First-principles data

Task: estimate the GGA-PBEsol result for antisite disorder in VSi2 [P6222] (long-range order parameter 0.50, where 1 is ordered and 0 random) (remark: the lattice partly rebuilt itself on relaxing; a cell changed shape, which a film might not allow).
Answer: typical spacing from one vanadium atom to the closest other vanadium atom 2.63 angstrom, typical shortest V–Si distance for each V atom 2.44 angstrom and typical spacing from one silicon atom to the closest other silicon atom 2.45 angstrom

Q: What does GGA-PBEsol give for a random distribution of vanadium vacancies in vanadium trialuminide [I4/mmm, #139] (D022 structure, 6.2 per 100 lattice sites, or 25% of the V sites)?
A: The typical spacing from one vanadium atom to the closest other vanadium atom is 3.73 angstrom, the typical shortest V–Al distance for each V atom is 2.64 angstrom and the typical spacing from one aluminum atom to the closest other aluminum atom is 2.63 angstrom.